Computed values

- Zn2CrSe4 [P-42m]: HSE06 magnetic moment 0.29 μB per atom
- SrRu2Sn2 [#139]: MACE-MPA-0 (machine-learned potential) bulk modulus 92 GPa
- MgCdZn5O7 [#160]: SG4 electron effective mass 0.13 electron masses
- Pb3Zn5S8 [#156]: PET-OMat-S (machine-learned potential) (remark: without LO-TO splitting) highest zone-center phonon 307 cm⁻¹
- GeNiSi [Pnma]: PBEsol volume 14.0 Å³ per atom
- Co3Zn [#44], constrained to the Rh3Zn lattice: r2SCAN magnetic moment 1.40 μB per atom
- C5H16N2O10P2 [#2], 2 GPa: HSE06+D3(BJ) (remark: doubtful) hole mass (harmonic mean over directions) 5.244 m_e
- Rb2CuAuI6 [I4/mmm]: vdW-DF-C09 formation energy -1.08 eV per atom
- Pt2B [Pnnm], at 4 GPa: r2SCAN lattice constant a 4.235 Å, lattice constant b 5.601 Å, lattice constant c 3.269 Å, density 17.18 g/cm³, mean distance to the nearest neighbour 2.149 Å, shortest distance from Pt to its first shell of neighbours 2.149 Å
- V2Mn3Co [R-3m]: OFR2 (remark: doubtful: it includes the strain energy of another functional's geometry) formation energy -0.10 eV per atom
- Ba2CuOsO6 [#87], biaxially strained by -1.5% in the (001) plane: r2SCAN magnetic moment 0.23 μB per atom
- Y2Rh5P2 [#123]: r2SCAN (remark: doubtful) density of states within about 0.2 eV of the Fermi level 0.460 states/eV per atom
- Cu3HgTe4 [#215]: HSE06 density of states within about 0.2 eV of the Fermi level 0.408 states/eV per atom
- Pb4MgSe4Te [#160]: PBEsol density 7.740 g/cm³, mean distance to the nearest neighbour 2.978 Å, lattice constant a 4.278 Å, lattice constant c 52.66 Å, mean distance from the Mg site to its 6 nearest neighbours 2.898 Å
- RuCuAl4 [#12], uniaxial [100] strain of -3%: r2SCAN longest distance from Cu to its first shell of neighbours 3.204 Å, mean transverse strain 1.071 %
- Hf2Si (dihafnium silicide) [#140]: SevenNet-0 (machine-learned potential) elastic constant C44 60.63 GPa, Poisson's ratio (Hill average) 0.338, longitudinal speed of sound in a polycrystal 4.377 km/s, transverse speed of sound in a polycrystal 2.163 km/s, elastic Debye temperature 272.0 K